Computed values

At the r2SCAN ΔSCF on r2SCAN+rVV10 geometries level, a surface Ta atom (bonded to H and 4 N, and to Si of the adsorbate; 0.5 Å below the adsorbate-free surface's top heavy atom; one of 2 alike) beside reacted trisilylamine (split into SiH2 (on N and Ta), 3 × H (on Ta) and H4NSi2 (on N and Ta)) on bare, distorted (100) surface of cubic TaN (θ = 0.65 nm⁻²) (remark: its lab check passed, but had no case like this; the thin slab distorts; the surface is metastable, as it has a lower form; the slab is probably too thin, so it may be 0.4 eV off; other products may be lower) shows a Ta 4f7/2 chemical shift referenced to the substrate's own Ta 4f7/2 line of -0.77 eV, an initial-state contribution to the Ta 4f7/2 core-level shift relative to the substrate peak of -1.00 eV and a screening component of the substrate-referenced tantalum 4f7/2 binding-energy shift of 0.23 eV.